DFT results

Compound	Case	Functional	Remark	log10 of the equilibrium site occupancy (fraction of sites) by the intact molecule at 250 °C, neglecting reactions
amorphous HfO2 surface with an OH density of 6.7 nm⁻²	tetrakis(dimethylamido)hafnium adsorbed on a full inhibitor layer of imidazole (bound by imidazole + OH* → C3H3N2* + H2O; 3.3 per nm²), less one molecule per cell,, 1.19 nm² cell, gas at 10 Pa	transition-state theory on ωB97M-V//r2SCAN+rVV10	not checked against measurements; a better pose may have been missed; one patch of a glass that a learned potential made; with estimated vibrations	-2.4
clean W(110)	(cyclopentadienyl)tris(dimethylamido)hafnium adsorbed on a full inhibitor layer of butyltrihydroxysilane (bound by Si(nBu)(OH)3 → SiC4H11O3* + ½ H2; 5.4 per nm²), 1.48 nm² cell, gas at 10 Pa	transition-state theory on r2SCAN+rVV10	not checked against measurements; with estimated vibrations	-10.8